Computed values

Formula & Symmetry & experiment & Method & Bulk elastic modulus [GPa] \\
\hline
KNa3GeNb2TeO12 & C2/m & - & GGA-PBEsol & 122 \\
Rh$_{11}$PdIn$_{20}$Ga$_{4}$Te$_{4}$ & Amm2, No. 38 & - & r²SCAN & 102 \\
Y7V8O24 & P1 & - & r²SCAN & 196 \\
TlLu$_{7}$Ge$_{4}$O$_{20}$ & P1, No. 1 & - & r²SCAN & 100 \\
YNiGa & Pnma, No. 62 & - & r²SCAN & 99 \\
Ba$_{3}$VSe$_{5}$ & Pnma, No. 62 & - & r²SCAN+rVV10 & 40 \\
Ti$_{3}$Mo$_{2}$Tc$_{2}$ & Cmcm, No. 63 & - & r²SCAN & 206 \\
nickeline (nickel arsenide) & - & - & r²SCAN & 149 \\
Sc3AlO6 & Ia-3 & - & r²SCAN & 190 \\
AuZn3 & Pm-3n & - & r²SCAN & 117 \\
Rb$_{5}$LaBi$_{4}$Te$_{10}$ & C2/m, No. 12 & - & r²SCAN+rVV10 & 29 \\
KNb$_{2}$Ni$_{8}$Bi$_{2}$ & I4/mmm, No. 139 & - & r²SCAN & 76 \\
Cu(N2)(AsF6) & P212121 & - & r²SCAN+rVV10 & 13 \\
LiGdMg2Mo6O16 & P3m1 & - & r²SCAN+U & 147 \\
KAc$_{3}$Te$_{4}$ & P6$_{3}$/mmc, No. 194 & - & r²SCAN+rVV10 & 37 \\
vanadia & P321, No. 150 & V2O5 (Pmmn): bulk modulus = 50 GPa & r²SCAN+D4 & 6 \\
K$_{2}$Zr$_{6}$O$_{6}$N$_{3}$ & P$\bar{3}$1m, No. 162 & - & r²SCAN & 117 \\
Na5Au3Hf4O12 & Cmcm & - & r²SCAN & 87 \\
Sr$_{2}$HfSe$_{4}$ & Pbca, No. 61 & - & r²SCAN+rVV10 & 52 \\
Ti$_{3}$Nb$_{2}$N$_{6}$ & P$\bar{3}$m1, No. 164 & - & r²SCAN & 304 \\
BiZn$_{7}$O$_{3}$F$_{13}$ & P2$_{1}$/m, No. 11 & - & r²SCAN+rVV10 & 121 \\
Na8Ag3Cd & P422 & - & r²SCAN+rVV10 & 19 \\
HfTiTaC2N & P63mc & - & r²SCAN & 286 \\
BaAl$_{4}$ & Imma, No. 74 & - & r²SCAN & 46 \\
Ta$_{5}$B$_{6}$ & Cmmm, No. 65 & - & r²SCAN & 306 \\
AuSnF$_{9}$ & P$\bar{3}$, No. 147 & - & r²SCAN+rVV10 & 27 \\
NdRu2P2 & I4/mmm & - & r²SCAN & 96 \\
CsTiReN$_{4}$ & R$\bar{3}$m, No. 166 & - & r²SCAN+rVV10 & 50 \\
pyrite-type CdS$_{2}$ & Pa$\bar{3}$, No. 205 & - & r²SCAN & 67 \\
Sc11Te16 & P2/m & - & r²SCAN+rVV10 & 45 \\
Pd$_{2}$PtB & Pnma, No. 62 & - & r²SCAN & 210 \\
LaAcCoAlO$_{6}$ & P4$_{2}$/mmc, No. 131 & - & r²SCAN & 210 \\